{"compound": "tetragonal MoTi8", "space_group": "I4/mmm, tetragonal", "method": "HSE06 hybrid DFT", "density of states within about 0.2 eV of the Fermi level [states/eV per atom]": 1.287}
{"compound": "cubic LiTeF6", "space_group": "Fm-3m, cubic", "method": "HSEsol", "density of states within about 0.2 eV of the Fermi level [states/eV per atom]": 0.378}
{"compound": "cubic MgYPdAu", "space_group": "F-43m, cubic", "method": "OFR2", "density of states within about 0.2 eV of the Fermi level [states/eV per atom]": 0.567, "mean Fermi velocity [10⁵ m/s]": 6.838}
{"compound": "SrCd2Al3", "space_group": "P6/mmm", "method": "HSE06 hybrid DFT", "density of states within about 0.2 eV of the Fermi level [states/eV per atom]": 0.418}